Relaxed structures from a DFT study of Fe on B's site at the As core of the 30° Shockley partial in BAs (F-43m)

They can include metastable forms and reference structures, such as a clean host or a free molecule. Learned potentials proposed many of the starting structures, and made any amorphous part.

The defect in the dipole's cell (As288B287Fe, charge -1, net moment 2 μB), relaxed in r2SCAN:
576
Lattice="18.0959 -16.6167 0.8433 17.1672 16.6167 -0.6945 0 0 13.5337" pbc="T T T"
As 10.556 7.948 -0.261
B 10.557 5.85 -0.225
As 22.321 7.938 -0.153
B 12.531 8.635 -0.166
B 24.261 8.64 -0.22
B 14.586 3.107 -0.058
As 14.533 5.178 -0.113
As 20.401 5.178 -0.095
B 16.487 5.864 -0.093
B 22.339 5.877 -0.141
As 16.465 7.933 -0.106
B 18.417 8.615 -0.104
As 12.545 10.719 -0.146
As 18.416 10.68 -0.082
B 14.522 11.397 -0.086
B 20.362 11.357 -0.107
As 20.378 13.412 -0.06
As 18.513 2.414 -0.021
B 20.447 3.11 -0.048
As 14.568 13.472 -0.018
B 16.541 14.163 0.004
As 10.947 -0.377 0.107
B 12.831 0.336 0.053
B 18.596 0.342 0.065
B 10.947 -2.466 0.232
B 22.656 -2.407 0.225
As 24.712 -5.856 0.386
B 9.058 -5.303 0.383
As 9.056 -3.283 0.364
As 26.687 -3.017 0.423
As 7.093 -5.933 0.485
B 26.683 -5.13 0.475
B 5.145 -2.571 0.529
As 5.178 -0.537 0.598
B 28.706 -2.374 0.775
B 3.336 0.305 0.803
As 34.764 -0.36 0.971
B 32.851 0.351 1.019
As 3.571 2.388 1.031
As 28.851 -0.294 1.156
B 5.591 3.026 1.162
As 5.617 5.146 1.198
B 29.115 3.186 1.295
As 29.141 5.235 1.32
B 7.598 5.848 1.34
B 25.254 5.915 1.439
As 25.242 7.963 1.443
B 9.572 8.663 1.396
As 9.663 2.37 1.518
As 27.182 2.523 1.485
As 11.576 5.18 1.502
As 23.324 5.195 1.537
As 13.522 7.949 1.542
As 8.157 -0.511 1.594
As 21.437 2.422 1.644
B 11.616 3.101 1.566
B 23.362 3.129 1.581
As 17.474 5.175 1.609
B 13.538 5.871 1.559
B 19.421 5.865 1.597
As 19.399 7.933 1.584
B 15.486 8.631 1.582
B 21.346 8.624 1.552
As 15.494 10.705 1.607
As 21.343 10.687 1.568
B 17.455 11.389 1.621
B 21.534 0.35 1.728
As 15.58 2.414 1.661
B 17.524 3.105 1.659
As 17.495 13.463 1.684
B 19.453 14.15 1.67
As 13.754 -0.357 1.793
As 19.603 -0.349 1.76
As 25.397 -0.294 1.752
B 9.966 0.311 1.753
B 15.684 0.342 1.766
As 15.794 -14.175 1.857
B 17.754 -13.479 1.853
As 17.803 -11.407 1.913
B 19.768 -10.72 1.937
B 15.868 -7.945 1.946
As 15.853 -5.877 1.931
B 17.799 -5.185 1.923
As 11.913 -3.137 1.933
As 17.754 -3.114 1.871
B 13.84 -2.43 1.877
B 19.699 -2.421 1.87
B 13.917 -10.697 1.958
As 13.922 -8.635 1.973
As 19.784 -8.643 1.957
B 21.749 -7.954 2.004
As 21.74 -5.874 1.98
B 11.947 -5.206 1.979
B 23.702 -5.174 2.041
As 23.668 -3.093 1.967
B 8.074 -2.53 2.027
B 25.62 -2.357 2.023
As 25.7 -8.666 2.149
B 10.026 -7.976 2.07
As 10.016 -5.926 2.071
As 27.679 -5.853 2.211
B 6.12 -5.235 2.201
As 6.123 -3.172 2.222
B 27.166 0.571 2.172
Fe 6.272 0.421 2.318
B 29.665 -5.191 2.378
As 29.705 -3.111 2.451
B 31.708 -2.44 2.526
As 2.382 -0.372 2.504
B 0.464 0.34 2.548
As 31.9 -0.355 2.696
B 30.025 0.35 2.776
As 30.082 2.453 2.927
As 6.676 2.517 2.981
B 28.171 5.924 3.032
B 8.656 3.113 3.14
B 26.209 3.288 3.136
As 8.628 5.187 3.079
As 26.21 5.292 3.127
As 10.572 7.974 3.125
B 10.584 5.892 3.161
B 22.346 5.876 3.241
As 22.324 7.939 3.229
B 24.268 8.634 3.163
B 12.54 8.653 3.22
As 12.549 10.732 3.241
As 12.625 2.408 3.308
As 24.328 2.459 3.276
B 14.578 3.105 3.329
B 20.454 3.109 3.334
As 14.53 5.178 3.272
As 20.407 5.178 3.287
B 16.486 5.866 3.292
As 16.467 7.938 3.278
B 18.422 8.626 3.28
As 18.427 10.697 3.302
B 14.523 11.405 3.303
B 20.379 11.386 3.279
As 20.41 13.459 3.335
B 18.618 0.343 3.444
B 24.362 0.369 3.39
As 18.519 2.414 3.361
As 14.564 13.478 3.373
B 16.536 14.168 3.396
As 18.709 -14.185 3.533
B 16.765 -2.422 3.549
As 10.807 -0.386 3.526
As 16.685 -0.35 3.463
As 22.478 -0.337 3.458
B 12.742 0.337 3.472
B 14.85 -13.465 3.576
B 20.69 -13.495 3.565
As 14.883 -11.396 3.629
As 20.743 -11.417 3.628
B 16.835 -10.708 3.613
As 16.846 -8.638 3.634
B 18.801 -7.949 3.642
As 18.787 -5.877 3.625
B 14.871 -5.188 3.621
B 20.741 -5.186 3.649
As 14.828 -3.119 3.571
As 20.696 -3.114 3.589
B 10.924 -2.451 3.625
B 22.642 -2.407 3.612
B 22.721 -10.732 3.704
As 11.006 -8.648 3.737
As 22.739 -8.645 3.711
B 12.947 -7.948 3.675
As 12.932 -5.886 3.661
As 9.002 -3.146 3.749
B 24.712 -7.953 3.806
As 24.715 -5.855 3.767
B 9.025 -5.221 3.771
As 26.702 -3.031 3.8
As 7.088 -5.923 3.867
B 26.69 -5.136 3.855
B 5.182 -2.448 3.979
B 27.228 0.566 3.996
B 28.735 -2.39 4.137
As 5.228 -0.346 4.178
B 3.335 0.347 4.241
As 34.744 -0.355 4.384
As 28.984 -0.317 4.415
B 32.823 0.351 4.431
As 3.568 2.439 4.411
B 5.567 3.19 4.543
B 29.135 3.194 4.644
As 5.598 5.235 4.592
As 27.214 2.515 4.714
As 29.148 5.238 4.692
B 7.597 5.874 4.721
B 25.253 5.918 4.85
As 25.241 7.965 4.843
B 9.574 8.673 4.783
As 9.648 2.381 4.907
As 11.572 5.177 4.889
As 23.322 5.197 4.929
B 13.536 5.869 4.946
As 13.522 7.947 4.926
B 21.344 8.621 4.934
As 25.525 -0.279 5.011
As 15.584 2.414 5.041
As 21.433 2.422 5.036
B 11.614 3.092 4.963
B 17.526 3.105 5.04
B 23.356 3.131 4.971
As 17.475 5.176 4.991
B 19.421 5.865 4.978
As 19.398 7.933 4.966
B 15.487 8.63 4.966
As 15.497 10.704 4.99
As 21.339 10.684 4.952
B 17.459 11.392 5.005
B 15.691 0.342 5.135
B 21.516 0.349 5.136
As 17.497 13.465 5.067
B 19.45 14.165 5.054
As 15.786 -14.174 5.248
B 17.748 -13.477 5.24
As 13.766 -0.357 5.157
As 19.593 -0.349 5.162
B 9.785 0.315 5.219
As 17.8 -11.404 5.297
B 13.921 -10.694 5.336
B 19.765 -10.715 5.319
As 19.784 -8.639 5.339
B 15.87 -7.944 5.329
As 15.853 -5.877 5.314
B 17.799 -5.186 5.307
As 11.915 -3.139 5.308
As 17.753 -3.115 5.256
As 23.682 -3.081 5.345
B 13.842 -2.43 5.254
B 19.696 -2.421 5.257
As 13.924 -8.634 5.355
B 10.025 -7.975 5.44
B 21.749 -7.948 5.387
As 10.016 -5.924 5.43
As 21.744 -5.868 5.362
B 11.949 -5.207 5.356
B 23.709 -5.166 5.422
B 25.646 -2.344 5.386
As 25.703 -8.649 5.537
B 8.034 -2.545 5.515
As 27.678 -5.846 5.6
B 6.112 -5.25 5.586
As 6.106 -3.195 5.626
B 29.66 -5.182 5.768
As 29.693 -3.098 5.847
B 31.688 -2.431 5.918
As 8.003 -0.536 5.876
As 2.359 -0.356 5.894
B 0.46 0.352 5.94
B 6.188 0.351 5.885
As 31.801 -0.34 6.112
B 29.852 0.384 6.198
As 6.526 2.411 6.215
As 30.032 2.466 6.317
B 28.177 5.91 6.411
B 8.575 3.04 6.502
B 26.271 3.117 6.507
As 8.581 5.147 6.46
As 26.245 5.199 6.502
B 10.56 5.859 6.544
As 10.558 7.955 6.507
B 24.261 8.639 6.544
B 22.34 5.876 6.624
As 22.321 7.937 6.612
B 12.532 8.639 6.602
As 12.546 10.722 6.622
B 24.513 0.381 6.738
As 12.64 2.407 6.689
As 18.513 2.413 6.745
As 24.35 2.441 6.651
B 14.587 3.107 6.713
B 20.447 3.11 6.718
As 14.534 5.18 6.656
As 20.402 5.178 6.671
B 16.489 5.867 6.676
As 16.468 7.939 6.662
B 18.423 8.625 6.664
As 18.426 10.696 6.686
B 14.522 11.399 6.682
B 20.377 11.384 6.663
As 20.398 13.457 6.719
As 16.668 -0.352 6.848
As 22.561 -0.337 6.818
B 12.797 0.335 6.832
B 18.597 0.341 6.831
As 14.566 13.474 6.751
B 16.538 14.168 6.775
As 18.709 -14.174 6.917
B 20.688 -13.47 6.945
B 16.76 -2.424 6.932
As 10.896 -0.38 6.893
B 14.826 -13.471 6.964
As 14.875 -11.399 7.013
As 20.739 -11.397 7.016
B 16.83 -10.71 6.998
As 16.845 -8.638 7.017
B 18.801 -7.948 7.026
As 12.928 -5.889 7.043
As 18.789 -5.875 7.008
B 14.868 -5.19 7.003
B 20.745 -5.183 7.033
As 14.824 -3.121 6.954
As 20.704 -3.109 6.97
B 10.937 -2.466 7.003
B 22.657 -2.407 6.992
B 22.711 -10.694 7.1
As 11.001 -8.65 7.116
As 22.733 -8.623 7.107
B 12.945 -7.953 7.057
B 9.052 -5.295 7.149
As 9.046 -3.271 7.134
B 24.71 -7.943 7.193
As 7.091 -5.933 7.247
As 24.713 -5.848 7.154
B 26.684 -5.125 7.243
As 26.687 -3.014 7.191
B 5.172 -2.469 7.362
B 28.706 -2.372 7.542
As 5.215 -0.366 7.528
B 3.327 0.353 7.608
As 34.747 -0.354 7.751
B 32.839 0.354 7.794
As 3.545 2.437 7.793
As 28.849 -0.293 7.922
B 5.553 3.118 7.893
As 5.597 5.197 7.953
B 29.115 3.186 8.061
As 29.141 5.235 8.086
B 7.585 5.859 8.104
B 25.256 5.91 8.202
As 25.244 7.956 8.204
B 9.569 8.664 8.164
As 9.653 2.366 8.274
As 27.181 2.523 8.252
B 11.614 3.092 8.335
B 23.362 3.127 8.346
As 11.569 5.172 8.269
As 23.325 5.193 8.302
B 13.534 5.867 8.328
As 13.519 7.946 8.309
B 15.484 8.63 8.35
B 21.345 8.619 8.317
As 21.343 10.681 8.333
As 15.583 2.412 8.427
As 21.438 2.42 8.41
B 17.526 3.104 8.425
As 17.475 5.174 8.376
B 19.421 5.864 8.363
As 19.399 7.931 8.35
As 15.493 10.705 8.374
B 17.456 11.392 8.389
B 19.45 14.16 8.439
As 8.086 -0.562 8.497
As 19.605 -0.35 8.525
As 25.396 -0.293 8.519
B 15.684 0.341 8.528
B 21.535 0.349 8.493
As 17.492 13.466 8.451
As 15.789 -14.172 8.626
B 17.749 -13.472 8.622
As 17.756 -3.115 8.636
B 13.841 -2.433 8.641
B 19.7 -2.422 8.637
As 13.755 -0.36 8.555
B 9.903 0.311 8.557
As 17.799 -11.401 8.682
B 13.917 -10.698 8.724
B 19.762 -10.71 8.707
As 13.922 -8.636 8.738
As 19.781 -8.636 8.727
B 15.869 -7.945 8.712
As 15.854 -5.878 8.696
B 11.949 -5.211 8.743
B 17.8 -5.186 8.689
As 11.915 -3.143 8.697
As 23.668 -3.091 8.736
B 10.028 -7.983 8.83
B 21.744 -7.94 8.779
As 10.019 -5.935 8.83
As 21.738 -5.866 8.752
B 23.701 -5.17 8.81
B 8.069 -2.571 8.822
B 25.62 -2.355 8.791
As 25.698 -8.658 8.919
B 27.164 0.572 8.94
As 27.678 -5.853 8.979
B 6.121 -5.259 8.964
As 6.128 -3.207 8.995
B 29.663 -5.192 9.145
As 29.702 -3.112 9.218
B 6.339 0.311 9.176
B 31.703 -2.44 9.294
As 2.369 -0.362 9.277
B 0.451 0.348 9.323
As 31.889 -0.354 9.466
B 30.017 0.351 9.545
As 6.557 2.377 9.568
As 30.079 2.455 9.695
As 8.582 5.135 9.838
B 28.171 5.923 9.798
B 8.584 3.024 9.875
B 26.209 3.288 9.903
As 26.209 5.292 9.894
B 10.558 5.853 9.926
As 10.555 7.951 9.891
B 24.272 8.616 9.923
As 24.327 2.459 10.043
As 14.529 5.175 10.039
B 22.346 5.871 10.006
As 16.466 7.936 10.044
As 22.324 7.931 9.994
B 12.529 8.638 9.987
B 18.421 8.623 10.046
As 12.542 10.723 10.008
B 20.381 11.379 10.043
As 12.627 2.401 10.072
As 18.521 2.413 10.127
B 14.579 3.102 10.095
B 20.455 3.107 10.1
As 20.407 5.175 10.053
B 16.485 5.864 10.058
As 18.427 10.694 10.067
B 14.517 11.398 10.069
As 14.558 13.474 10.139
As 20.412 13.45 10.095
As 16.69 -0.352 10.225
As 22.477 -0.336 10.226
B 12.755 0.33 10.23
B 18.621 0.342 10.208
B 24.36 0.369 10.157
B 16.529 14.165 10.161
As 18.701 -14.178 10.302
B 14.848 -13.463 10.345
B 20.68 -13.482 10.336
As 14.831 -3.122 10.336
B 16.767 -2.424 10.314
As 10.826 -0.393 10.292
As 14.882 -11.395 10.398
As 20.737 -11.408 10.4
B 16.833 -10.706 10.383
As 16.845 -8.636 10.403
B 12.948 -7.95 10.441
B 18.8 -7.948 10.413
As 12.934 -5.889 10.426
As 18.786 -5.876 10.395
B 14.873 -5.19 10.386
B 20.74 -5.184 10.421
As 20.696 -3.112 10.359
B 10.93 -2.462 10.388
B 22.642 -2.406 10.38
B 22.715 -10.728 10.475
As 11.007 -8.651 10.502
As 22.736 -8.642 10.486
As 24.714 -5.855 10.537
B 9.036 -5.252 10.532
As 9.019 -3.19 10.522
B 24.71 -7.953 10.576
As 7.096 -5.95 10.626
B 26.689 -5.137 10.623
As 26.701 -3.031 10.568
B 5.203 -2.492 10.729
As 5.337 -0.405 10.839
B 27.225 0.567 10.765
B 28.733 -2.39 10.904
B 3.406 0.328 10.952
As 34.73 -0.357 11.148
As 28.98 -0.317 11.185
B 32.814 0.351 11.198
As 3.563 2.414 11.168
B 5.567 3.083 11.267
As 5.606 5.169 11.331
B 29.133 3.195 11.412
As 27.213 2.516 11.483
As 29.147 5.24 11.46
B 7.588 5.845 11.486
B 9.567 8.661 11.549
B 25.253 5.916 11.618
As 25.242 7.962 11.612
As 9.632 2.348 11.662
B 11.603 3.081 11.718
B 23.356 3.131 11.739
As 11.564 5.163 11.652
As 23.322 5.196 11.696
B 13.531 5.862 11.71
B 19.42 5.862 11.744
As 13.517 7.94 11.691
As 19.396 7.927 11.732
B 15.483 8.625 11.732
B 21.342 8.611 11.698
As 21.338 10.668 11.715
As 25.523 -0.279 11.779
As 15.586 2.413 11.806
As 21.433 2.422 11.803
B 17.527 3.104 11.806
As 17.475 5.173 11.757
As 15.493 10.699 11.755
B 17.455 11.385 11.77
As 17.493 13.458 11.827
B 19.448 14.148 11.811
As 13.785 -0.359 11.915
As 19.592 -0.349 11.929
B 15.703 0.341 11.895
B 21.515 0.35 11.904
As 15.784 -14.174 12.017
B 17.748 -13.476 12.012
As 17.753 -3.114 12.023
B 13.848 -2.432 12.018
B 19.695 -2.42 12.025
B 9.829 0.291 11.971
As 17.799 -11.404 12.067
B 13.92 -10.694 12.105
B 19.766 -10.718 12.093
As 13.923 -8.633 12.123
As 19.784 -8.641 12.111
B 15.869 -7.943 12.097
As 15.852 -5.876 12.083
As 21.744 -5.871 12.133
B 11.952 -5.211 12.122
B 17.798 -5.185 12.075
As 11.922 -3.144 12.074
As 23.681 -3.082 12.113
B 10.028 -7.983 12.207
B 21.75 -7.954 12.16
As 10.022 -5.936 12.199
B 23.708 -5.167 12.191
B 25.645 -2.344 12.154
As 25.698 -8.668 12.301
B 6.12 -5.288 12.338
B 8.055 -2.595 12.266
As 27.674 -5.854 12.366
As 6.123 -3.254 12.369
B 29.657 -5.187 12.534
As 29.69 -3.102 12.614
As 8.073 -0.591 12.601
As 2.381 -0.374 12.623
B 6.245 0.274 12.561
B 31.686 -2.434 12.685
B 0.474 0.344 12.676
As 31.799 -0.342 12.878
B 29.851 0.384 12.966
As 6.542 2.338 12.972
As 30.031 2.466 13.085
As 8.58 5.125 13.225
B 28.176 5.912 13.181
B 8.579 3.011 13.269
B 26.27 3.118 13.276
As 26.244 5.202 13.272
As 24.35 2.442 13.419
B 24.512 0.382 13.505
As 12.64 2.407 13.452
As 16.668 -0.351 13.617
As 22.559 -0.337 13.586
As 18.717 -14.185 13.681
B 14.826 -13.471 13.732
B 20.701 -13.499 13.72
As 14.824 -3.119 13.723
As 20.703 -3.109 13.738
B 16.76 -2.423 13.7
As 14.874 -11.399 13.782
As 20.746 -11.422 13.783
B 16.83 -10.711 13.767
As 16.844 -8.638 13.786
B 12.944 -7.951 13.826
B 18.8 -7.949 13.795
As 12.927 -5.888 13.813
As 18.789 -5.875 13.777
B 14.867 -5.189 13.772
B 20.744 -5.183 13.801
B 22.726 -10.751 13.861
As 22.742 -8.657 13.87
As 11 -8.649 13.888
B 24.711 -7.956 13.958
